Relaxed structures from a DFT study of these cases, among others:
- a bilayer of PtSSe (S-Pt-Se from the bottom) on GaS in AbbA BcA stacking; sites lettered from the bottom, anions in capitals, strained to a common lattice
- a bilayer of PtSSe (S-Pt-Se from the bottom) on GaS in AbbA CaB stacking; sites lettered from the bottom, anions in capitals, strained to a common lattice
- a bilayer of PtSSe (S-Pt-Se from the bottom) on GaS midway between AbbA BcA and AbbA CaB stacking; sites lettered from the bottom, anions in capitals, strained to a common lattice
- a bilayer of PtSSe (S-Pt-Se from the bottom) on GaS in AbbA AbC stacking; sites lettered from the bottom, anions in capitals, strained to a common lattice
- a bilayer of PtSSe (S-Pt-Se from the bottom) on GaS sliding from AbbA BcA to AbbA CaB stacking; sites lettered from the bottom, anions in capitals, strained to a common lattice
- a bilayer of PtSSe (S-Pt-Se from the bottom) on GaS with its upper layer shifted 1/6 of the cell's long diagonal from AbbA AbC stacking; sites lettered from the bottom, anions in capitals, strained to a common lattice
- a bilayer of PtSSe (S-Pt-Se from the bottom) on GaS with its upper layer shifted 5/12 of the cell's long diagonal from AbbA AbC stacking; sites lettered from the bottom, anions in capitals, strained to a common lattice
- a bilayer of PtSSe (S-Pt-Se from the bottom) on GaS with its upper layer shifted 7/12 of the cell's long diagonal from AbbA AbC stacking; sites lettered from the bottom, anions in capitals, strained to a common lattice

They can include metastable forms, forms that only their symmetry keeps from distorting, and reference structures, such as a clean host or a free molecule. Many lattices were held, and may come from another functional.

A free-standing sheet (2 Ga and 2 S atoms), relaxed in r2SCAN+rVV10:
4
Lattice="3.1097 -1.7954 0 3.1097 1.7954 0 0 0 19" pbc="T T F"
S 0 0 7.211
Ga 2.073 0 8.281
Ga 2.073 0 10.719
S 0 0 11.789

A free-standing sheet (1 Pt, 1 S and 1 Se atoms), relaxed in r2SCAN+rVV10:
3
Lattice="3.1097 -1.7954 0 3.1097 1.7954 0 0 0 17" pbc="T T F"
S 0 0 7.203
Pt 2.073 0 8.436
Se 4.146 0 9.798

A free-standing sheet (2 Ga, 1 Pt, 3 S and 1 Se atoms), relaxed in r2SCAN+rVV10:
7
Lattice="3.1097 -1.7954 0 3.1097 1.7954 0 0 0 25" pbc="T T F"
S 0 0 7.043
Ga 2.073 0 8.113
Ga 2.073 0 10.551
S 0 0 11.622
S 0 0 15.391
Pt 2.073 0 16.625
Se 4.146 0 17.987

A free-standing sheet (2 Ga, 1 Pt, 3 S and 1 Se atoms), relaxed in r2SCAN+rVV10 with the layers' lateral shift held:
7
Lattice="3.1097 -1.7954 0 3.1097 1.7954 0 0 0 25" pbc="T T F"
S 0.012 0 7.185
Ga 2.085 0 8.255
Ga 2.064 0 10.693
S 6.206 0 11.763
S 1.04 0 15.229
Pt 3.108 0 16.461
Se 5.181 0 17.824

A free-standing sheet (2 Ga, 1 Pt, 3 S and 1 Se atoms), relaxed in r2SCAN+rVV10:
7
Lattice="3.1097 -1.7954 0 3.1097 1.7954 0 0 0 25" pbc="T T F"
S 0 0 7.414
Ga 2.073 0 8.484
Ga 2.073 0 10.922
S 0 0 11.99
S 2.073 0 15.012
Pt 4.146 0 16.24
Se 0 0 17.605

A free-standing sheet (2 Ga, 1 Pt, 3 S and 1 Se atoms), relaxed in r2SCAN+rVV10 with the layers' lateral shift held:
7
Lattice="3.1097 -1.7954 0 3.1097 1.7954 0 0 0 25" pbc="T T F"
S 6.213 0 7.37
Ga 2.067 0 8.44
Ga 2.079 0 10.878
S 0.007 0 11.946
S 2.589 0 15.047
Pt 4.666 0 16.276
Se 0.519 0 17.64

A free-standing sheet (2 Ga, 1 Pt, 3 S and 1 Se atoms), relaxed in r2SCAN+rVV10 with the layers' lateral shift held:
7
Lattice="3.1097 -1.7954 0 3.1097 1.7954 0 0 0 25" pbc="T T F"
S 6.218 0 7.337
Ga 2.072 0 8.407
Ga 2.076 0 10.846
S 0.001 0 11.914
S 3.109 0 15.082
Pt 5.184 0 16.313
Se 1.036 0 17.676

A free-standing sheet (2 Ga, 1 Pt, 3 S and 1 Se atoms), relaxed in r2SCAN+rVV10 with the layers' lateral shift held:
7
Lattice="3.1097 -1.7954 0 3.1097 1.7954 0 0 0 25" pbc="T T F"
S 0.004 0 7.36
Ga 2.077 0 8.43
Ga 2.071 0 10.868
S 6.214 0 11.937
S 3.629 0 15.059
Pt 5.701 0 16.29
Se 1.554 0 17.653

A free-standing sheet (2 Ga, 1 Pt, 3 S and 1 Se atoms), relaxed in r2SCAN+rVV10:
7
Lattice="3.1097 -1.7954 0 3.1097 1.7954 0 0 0 25" pbc="T T F"
S 0 0 7.399
Ga 2.073 0 8.469
Ga 2.073 0 10.907
S 0 0 11.975
S 4.146 0 15.03
Pt 0 0 16.262
Se 2.073 0 17.625

A free-standing sheet (2 Ga, 1 Pt, 3 S and 1 Se atoms), relaxed in r2SCAN+rVV10 with the layers' lateral shift held:
7
Lattice="3.1097 -1.7954 0 3.1097 1.7954 0 0 0 25" pbc="T T F"
S 6.209 0 7.184
Ga 2.063 0 8.254
Ga 2.081 0 10.692
S 0.013 0 11.762
S 5.18 0 15.23
Pt 1.038 0 16.463
Se 3.111 0 17.826

A free-standing sheet (1 Pt, 1 S and 1 Se atoms), relaxed in rev-vdW-DF2:
3
Lattice="3.1295 -1.8068 0 3.1295 1.8068 0 0 0 17" pbc="T T F"
S 0 0 7.2
Pt 2.086 0 8.433
Se 4.173 0 9.801

A free-standing sheet (2 Ga, 1 Pt, 3 S and 1 Se atoms), relaxed in rev-vdW-DF2:
7
Lattice="3.1295 -1.8068 0 3.1295 1.8068 0 0 0 25" pbc="T T F"
S 0 0 7.054
Ga 2.086 0 8.141
Ga 2.086 0 10.595
S 0 0 11.684
S 0 0 15.362
Pt 2.086 0 16.595
Se 4.173 0 17.964

A free-standing sheet (2 Ga, 1 Pt, 3 S and 1 Se atoms), relaxed in rev-vdW-DF2 with the layers' lateral shift held:
7
Lattice="3.1295 -1.8068 0 3.1295 1.8068 0 0 0 25" pbc="T T F"
S 0.016 0 7.191
Ga 2.102 0 8.278
Ga 2.073 0 10.733
S 6.241 0 11.821
S 1.047 0 15.205
Pt 3.127 0 16.436
Se 5.214 0 17.806

A free-standing sheet (2 Ga, 1 Pt, 3 S and 1 Se atoms), relaxed in rev-vdW-DF2:
7
Lattice="3.1295 -1.8068 0 3.1295 1.8068 0 0 0 25" pbc="T T F"
S 0 0 7.429
Ga 2.086 0 8.516
Ga 2.086 0 10.971
S 0 0 12.057
S 2.086 0 14.977
Pt 4.173 0 16.204
Se 0 0 17.577

A free-standing sheet (2 Ga, 1 Pt, 3 S and 1 Se atoms), relaxed in rev-vdW-DF2 with the layers' lateral shift held:
7
Lattice="3.1295 -1.8068 0 3.1295 1.8068 0 0 0 25" pbc="T T F"
S 6.249 0 7.383
Ga 2.076 0 8.47
Ga 2.096 0 10.925
S 0.011 0 12.012
S 2.605 0 15.014
Pt 4.696 0 16.242
Se 0.522 0 17.614

A free-standing sheet (2 Ga, 1 Pt, 3 S and 1 Se atoms), relaxed in rev-vdW-DF2 with the layers' lateral shift held:
7
Lattice="3.1295 -1.8068 0 3.1295 1.8068 0 0 0 25" pbc="T T F"
S 6.256 0 7.348
Ga 2.083 0 8.435
Ga 2.09 0 10.89
S 0.002 0 11.977
S 3.129 0 15.053
Pt 5.217 0 16.283
Se 1.043 0 17.654

A free-standing sheet (2 Ga, 1 Pt, 3 S and 1 Se atoms), relaxed in rev-vdW-DF2 with the layers' lateral shift held:
7
Lattice="3.1295 -1.8068 0 3.1295 1.8068 0 0 0 25" pbc="T T F"
S 0.005 0 7.371
Ga 2.091 0 8.458
Ga 2.083 0 10.913
S 6.252 0 12.001
S 3.652 0 15.029
Pt 5.738 0 16.259
Se 1.564 0 17.63

A free-standing sheet (2 Ga, 1 Pt, 3 S and 1 Se atoms), relaxed in rev-vdW-DF2:
7
Lattice="3.1295 -1.8068 0 3.1295 1.8068 0 0 0 25" pbc="T T F"
S 0 0 7.407
Ga 2.086 0 8.494
Ga 2.086 0 10.949
S 0 0 12.036
S 4.173 0 15.004
Pt 0 0 16.235
Se 2.086 0 17.606

A free-standing sheet (2 Ga, 1 Pt, 3 S and 1 Se atoms), relaxed in rev-vdW-DF2 with the layers' lateral shift held:
7
Lattice="3.1295 -1.8068 0 3.1295 1.8068 0 0 0 25" pbc="T T F"
S 6.245 0 7.19
Ga 2.072 0 8.277
Ga 2.098 0 10.732
S 0.017 0 11.82
S 5.213 0 15.206
Pt 1.044 0 16.438
Se 3.131 0 17.808

A free-standing sheet (1 Pt, 1 S and 1 Se atoms), relaxed in optB86b-vdW:
3
Lattice="3.1244 -1.8039 0 3.1244 1.8039 0 0 0 17" pbc="T T F"
S 0 0 7.197
Pt 2.083 0 8.432
Se 4.166 0 9.803

A free-standing sheet (2 Ga, 1 Pt, 3 S and 1 Se atoms), relaxed in optB86b-vdW:
7
Lattice="3.1244 -1.8039 0 3.1244 1.8039 0 0 0 25" pbc="T T F"
S 0 0 7.055
Ga 2.083 0 8.143
Ga 2.083 0 10.593
S 0 0 11.684
S 0 0 15.354
Pt 2.083 0 16.59
Se 4.166 0 17.961

A free-standing sheet (2 Ga, 1 Pt, 3 S and 1 Se atoms), relaxed in optB86b-vdW with the layers' lateral shift held:
7
Lattice="3.1244 -1.8039 0 3.1244 1.8039 0 0 0 25" pbc="T T F"
S 0.016 0 7.191
Ga 2.099 0 8.28
Ga 2.069 0 10.73
S 6.23 0 11.82
S 1.045 0 15.199
Pt 3.122 0 16.433
Se 5.206 0 17.806

A free-standing sheet (2 Ga, 1 Pt, 3 S and 1 Se atoms), relaxed in optB86b-vdW:
7
Lattice="3.1244 -1.8039 0 3.1244 1.8039 0 0 0 25" pbc="T T F"
S 0 0 7.423
Ga 2.083 0 8.511
Ga 2.083 0 10.962
S 0 0 12.05
S 2.083 0 14.979
Pt 4.166 0 16.208
Se 0 0 17.584

A free-standing sheet (2 Ga, 1 Pt, 3 S and 1 Se atoms), relaxed in optB86b-vdW with the layers' lateral shift held:
7
Lattice="3.1244 -1.8039 0 3.1244 1.8039 0 0 0 25" pbc="T T F"
S 6.239 0 7.377
Ga 2.073 0 8.466
Ga 2.093 0 10.916
S 0.011 0 12.005
S 2.601 0 15.016
Pt 4.689 0 16.247
Se 0.521 0 17.622

A free-standing sheet (2 Ga, 1 Pt, 3 S and 1 Se atoms), relaxed in optB86b-vdW with the layers' lateral shift held:
7
Lattice="3.1244 -1.8039 0 3.1244 1.8039 0 0 0 25" pbc="T T F"
S 6.246 0 7.344
Ga 2.08 0 8.432
Ga 2.087 0 10.883
S 0.002 0 11.971
S 3.123 0 15.053
Pt 5.209 0 16.285
Se 1.041 0 17.659

A free-standing sheet (2 Ga, 1 Pt, 3 S and 1 Se atoms), relaxed in optB86b-vdW with the layers' lateral shift held:
7
Lattice="3.1244 -1.8039 0 3.1244 1.8039 0 0 0 25" pbc="T T F"
S 0.005 0 7.367
Ga 2.088 0 8.455
Ga 2.079 0 10.906
S 6.242 0 11.995
S 3.646 0 15.029
Pt 5.728 0 16.262
Se 1.561 0 17.635

A free-standing sheet (2 Ga, 1 Pt, 3 S and 1 Se atoms), relaxed in optB86b-vdW:
7
Lattice="3.1244 -1.8039 0 3.1244 1.8039 0 0 0 25" pbc="T T F"
S 0 0 7.403
Ga 2.083 0 8.492
Ga 2.083 0 10.942
S 0 0 12.03
S 4.166 0 15.003
Pt 0 0 16.237
Se 2.083 0 17.61

A free-standing sheet (2 Ga, 1 Pt, 3 S and 1 Se atoms), relaxed in optB86b-vdW with the layers' lateral shift held:
7
Lattice="3.1244 -1.8039 0 3.1244 1.8039 0 0 0 25" pbc="T T F"
S 6.234 0 7.188
Ga 2.068 0 8.277
Ga 2.095 0 10.727
S 0.018 0 11.817
S 5.204 0 15.203
Pt 1.043 0 16.437
Se 3.126 0 17.81

A free-standing sheet (2 Ga and 2 S atoms), relaxed in LDA:
4
Lattice="3.0849 -1.7811 0 3.0849 1.7811 0 0 0 19" pbc="T T F"
S 0 0 7.227
Ga 2.057 0 8.295
Ga 2.057 0 10.705
S 0 0 11.773

A free-standing sheet (1 Pt, 1 S and 1 Se atoms), relaxed in LDA:
3
Lattice="3.0849 -1.7811 0 3.0849 1.7811 0 0 0 17" pbc="T T F"
S 0 0 7.222
Pt 2.057 0 8.43
Se 4.113 0 9.78

A free-standing sheet (2 Ga, 1 Pt, 3 S and 1 Se atoms), relaxed in LDA:
7
Lattice="3.0849 -1.7811 0 3.0849 1.7811 0 0 0 25" pbc="T T F"
S 0 0 7.121
Ga 2.057 0 8.189
Ga 2.057 0 10.599
S 0 0 11.669
S 0 0 15.336
Pt 2.057 0 16.545
Se 4.113 0 17.895

A free-standing sheet (2 Ga, 1 Pt, 3 S and 1 Se atoms), relaxed in LDA with the layers' lateral shift held:
7
Lattice="3.0849 -1.7811 0 3.0849 1.7811 0 0 0 25" pbc="T T F"
S 0.012 0 7.275
Ga 2.069 0 8.343
Ga 2.046 0 10.753
S 6.156 0 11.823
S 1.031 0 15.156
Pt 3.083 0 16.364
Se 5.141 0 17.715

A free-standing sheet (2 Ga, 1 Pt, 3 S and 1 Se atoms), relaxed in LDA:
7
Lattice="3.0849 -1.7811 0 3.0849 1.7811 0 0 0 25" pbc="T T F"
S 0 0 7.556
Ga 2.057 0 8.624
Ga 2.057 0 11.036
S 0 0 12.104
S 2.057 0 14.867
Pt 4.113 0 16.069
Se 0 0 17.425

A free-standing sheet (2 Ga, 1 Pt, 3 S and 1 Se atoms), relaxed in LDA with the layers' lateral shift held:
7
Lattice="3.0849 -1.7811 0 3.0849 1.7811 0 0 0 25" pbc="T T F"
S 6.159 0 7.502
Ga 2.046 0 8.57
Ga 2.067 0 10.982
S 0.011 0 12.05
S 2.568 0 14.915
Pt 4.63 0 16.12
Se 0.515 0 17.474

A free-standing sheet (2 Ga, 1 Pt, 3 S and 1 Se atoms), relaxed in LDA with the layers' lateral shift held:
7
Lattice="3.0849 -1.7811 0 3.0849 1.7811 0 0 0 25" pbc="T T F"
S 6.166 0 7.457
Ga 2.053 0 8.525
Ga 2.061 0 10.936
S 0.003 0 12.005
S 3.084 0 14.968
Pt 5.143 0 16.174
Se 1.028 0 17.527

A free-standing sheet (2 Ga, 1 Pt, 3 S and 1 Se atoms), relaxed in LDA with the layers' lateral shift held:
7
Lattice="3.0849 -1.7811 0 3.0849 1.7811 0 0 0 25" pbc="T T F"
S 0.004 0 7.481
Ga 2.06 0 8.549
Ga 2.055 0 10.961
S 6.164 0 12.03
S 3.6 0 14.941
Pt 5.656 0 16.149
Se 1.541 0 17.502

A free-standing sheet (2 Ga, 1 Pt, 3 S and 1 Se atoms), relaxed in LDA:
7
Lattice="3.0849 -1.7811 0 3.0849 1.7811 0 0 0 25" pbc="T T F"
S 0 0 7.523
Ga 2.057 0 8.591
Ga 2.057 0 11.002
S 0 0 12.072
S 4.113 0 14.908
Pt 0 0 16.117
Se 2.057 0 17.469

A free-standing sheet (2 Ga, 1 Pt, 3 S and 1 Se atoms), relaxed in LDA with the layers' lateral shift held:
7
Lattice="3.0849 -1.7811 0 3.0849 1.7811 0 0 0 25" pbc="T T F"
S 6.16 0 7.273
Ga 2.047 0 8.341
Ga 2.064 0 10.751
S 0.012 0 11.821
S 5.139 0 15.159
Pt 1.029 0 16.367
Se 3.086 0 17.718

A free-standing sheet (2 Ga, 1 Pt, 3 S and 1 Se atoms), relaxed in r2SCAN+rVV10 with the layers' lateral shift held:
7
Lattice="3.1097 -1.7954 0 3.1097 1.7954 0 0 0 25" pbc="T T F"
S 3.109 1.782 7.276
Ga 2.072 -0.013 8.346
Ga 2.075 0.011 10.784
S 3.11 -1.779 11.853
S 3.109 0.445 15.148
Pt 5.184 0.451 16.379
Se 1.036 0.451 17.742
